Calculated properties

aqueous reaction of water with the Ga2O3 model cluster Ga(OH)2(H2O)-OGa(OH)2(H2O) that breaks the Ga–O bond, hydrolysis in pure water, 3 additional explicit water molecules by PBE0-D3(BJ)/SMD//B3LYP-D4 (remark: this method missed its lab check; includes the metal's uptake of water; the metal may hold too few waters; forms with a further bridge, which can be much lower, were left out) -> Gibbs energy of the reactant complex relative to the separated reactants (25 °C) -13.0 kJ/mol, Gibbs energy of the transition state relative to the separated reactants (Ga-O breaks, 25 °C) 23.1 kJ/mol, Gibbs energy of the product complex relative to the separated reactants (25 °C) -6.9 kJ/mol
m-HfO2(-111) fluorinated to 18.3 F per nm², ligand transfer F* + GaCl3 → Cl* + GaFCl2, which hands Cl to a top Hf atom (originally bonded to 5 F and 3 O), A = 1.31 nm² per surface cell by r2SCAN+rVV10 (remark: not checked against measurements; other bonds change too; the starting site has a lower form; the surface is metastable, as it has a lower form) -> reaction energy (from the separated reactants to the separated products) 0.78 eV, reaction energy (from the separated reactants to the adsorbed products, before desorption) -0.57 eV, desorption energy of the gaseous product 1.35 eV
clean (10-10) face of InN, neutral Mg atom on In's site, lateral cell area of 1.61 nm² by r2SCAN+rVV10 (remark: this method missed its lab check; may include the trapping of the dopant's carrier) -> segregation energy from the sixth atomic layer to the top atomic layer (negative if favourable) -0.94 eV, segregation energy from the sixth atomic layer to the second atomic layer (negative if favourable) -0.17 eV, segregation energy from the sixth atomic layer to the third atomic layer (negative if favourable) -0.31 eV, segregation energy from the sixth atomic layer to the fourth atomic layer (negative if favourable) -0.08 eV
product complex of the gas-phase ligand exchange Pt(acac)2 + SiH2Cl2 → Pt(acac)Cl + SiH2ClOC(CH3)(CHC(CH3)(O)), singlet; acac: acetylacetonate by ωB97X-D3(BJ) -> Pt-O distance (bond that the reaction breaks) 3.30 Å, Pt-O Mayer bond order (bond that the reaction breaks) 0.00, Si-Cl distance (bond that the reaction breaks) 3.37 Å, Si-Cl Mayer bond order (bond that the reaction breaks) 0.07, Pt-Cl distance (bond that the reaction forms) 2.29 Å, Pt-Cl Mayer bond order (bond that the reaction forms) 0.76
aqueous [Zn(C4H4NO2)(H2O)5]⁺, octahedral, singlet, ligand bound by 1 amide N; ligand, in any protonation state: succinimidate by ωB97M-V/SMD//B3LYP-D4 with no outer waters -> intrinsic atomic orbital charge on Zn 1.55 e, intrinsic atomic orbital charge on the succinimidate ligand -0.68 e, mean intrinsic atomic orbital charge per water ligand 0.03 e, intrinsic atomic orbital charge on the most positive H 0.431 e
amorphous In-Ga oxide (In:Ga = 2:1), O atom (neighbours Ga at 1.87 Å (which has 4 O), Ga at 1.88 Å (4 O), In at 2.15 Å (5 O); 1.97 Å from the defect) at an O vacancy (charge 0; the missing O was bonded to 3 In and 1 Ga; nearest metals In at 1.7 Å, In at 2.0 Å, Ga at 2.2 Å, In at 2.7 Å and Ga at 3.3 Å) by HSE06 on r2SCAN geometries (remark: such values missed their lab check; a learned potential made the glass; includes a lasting rearrangement of the glass) -> quadrupole coupling C_Q of ¹⁷O 5.54 MHz, field-gradient asymmetry η 0.25
Ag in place of one Ru atom 4.2 Å below the Ru(0001) surface by RPBE on rescaled rev-vdW-DF2 geometries (remark: the same calculation in rev-vdW-DF2 missed its lab check on pure metals) -> substitution energy (Ag taken from solid Ag, Ru returned to solid Ru) 1.74 eV
alpha-quartz SiO2 (space group P3221), Ag on Si's site, in its lowest form at each charge by r2SCAN (remark: depends on the cell's size; not checked against measurements) -> relaxation volume (charge -1, Fermi level at the valence band top) 27.5 Å³, relaxation volume (charge -1, Fermi level at the conduction band bottom) 12.5 Å³, slope of the formation energy with tensile biaxial strain in the (001) plane (charge -1, Fermi level at the valence band top) -87 meV/%, slope of the formation energy with tensile strain under uniaxial stress along [100] (charge -1, Fermi level at the valence band top, minimum over orientations) -40 meV/%, slope of the formation energy with tensile strain under uniaxial stress along [100] (charge -1, Fermi level at the valence band top, maximum over orientations) -29 meV/%
hydroxylated MgO(111), with 13.1 bridging OH per nm², gain peak (mostly the O-H stretch of weakly hydrogen-bonded OH bonded to three Mg) in the infrared difference spectrum (after less before, reacting groups only, field normal to the surface, 20 cm-1 line width) of the step O-H* + SiMe3(NMe2) → O-SiMe3* + HNMe2, 0.9 nm² cell by r2SCAN+rVV10 (remark: such values missed their lab check in r2SCAN+rVV10; the product may have lower forms) -> harmonic wavenumber 3942 cm-1
self-trapped holes (a peroxide at charge +2) in amorphous InGaZnO4 of low density (5.24 g/cm³), on atoms within a few Å of an O site at the top of the valence band, originally bonded to Ga at 1.88 Å, Zn at 1.90 Å, In at 2.06 Å by HISS (remark: a learned potential made the glass; not checked against measurements, and a related check on crystals missed; a single hole may be bound too weakly; one site in one model) -> effective correlation energy U -0.31 eV
wurtzite GaN (space group P63mc), Si on Ga's site next to a vacancy of Ga, charge -1, spin 1/2, about C1 symmetry, nucleus: Ga with 4 N at 1.94 to 1.96 Å, 4.74 Å from the atom with the most spin by HSE06 -> quadrupole coupling eQVzz/h of ⁶⁹Ga 3.01 MHz, field-gradient asymmetry η 0.82, net spin on the atom (in its Voronoi cell) 0.003 electrons, net s spin on the atom (in its PAW sphere) 0.001 electrons, net p spin on the atom (in its PAW sphere) 0.002 electrons, net d spin on the atom (in its PAW sphere) 0.001 electrons
bare (110) surface of rutile TiO2, etch step *TiBr + HBr(g) → *TiBr-Br + H (on 1 O) (HBr splitting its H-Br bond; once the site has reacted with 1 HBr), A = 1.15 nm² per surface cell by r2SCAN+rVV10 (remark: other bonds change too; sensitive to the slab's thickness; the product isn't quite the equation's) -> zero-point correction to the reaction energy (from the separated reactants to the product) 0.18 eV
a-In-Ga-O (cation ratio In:Ga = 1:1), O atom (neighbours Ga at 1.88 Å (which has 4 O), Ga at 1.89 Å (4 O), In at 2.08 Å (5 O); 2.37 Å from the defect) at interstitial H (charge -1; as H on metal; nearest metals Ga at 1.7 Å, Ga at 2.2 Å, In at 2.3 Å, In at 2.9 Å and Ga at 3.1 Å) by r2SCAN ΔSCF (remark: not checked against measurements; a learned potential made the glass; usually not the lowest form at this charge; includes a lasting rearrangement of the glass; without the cell's charged background, about 0.2 eV higher per unit of positive charge) -> core-level O 1s binding-energy shift (relative to its element's mean in the defect-free film) -0.28 eV
amorphous organosilica (SiCOH) with a quarter of its siloxane linkages replaced by Si-CH2-Si (represented by Si32C16O48H32), one He atom, lowest-energy site in one cell, centered 2.35 Å from the nearest atom of the pristine glass, shortest contact He–H 2.42 Å by PBE0-D3(BJ) on r2SCAN+rVV10 geometries (remark: not checked against measurements; the glass is a bond-switching model) -> solution energy (from the free gas, negative if bound) -0.03 eV
CH3OH* → CH3* + OH* on Al-terminated Al3Ta(110) by optB88-vdW//rev-vdW-DF2 (remark: the same calculation in rev-vdW-DF2 missed its lab check; a structure isn't fully relaxed; the program warned about an electronic state) -> activation barrier from the adsorbed reactant 0.84 eV, energy of the transition state relative to the gas-phase reactant 0.08 eV
CH2C on Rh(211) by rev-vdW-DF2 -> net Bader charge on the adsorbate -0.38 e, work function change on adsorption (one adsorbate per 1.07 nm²) -0.22 eV, highest harmonic wavenumber of the adsorbate 2943 cm-1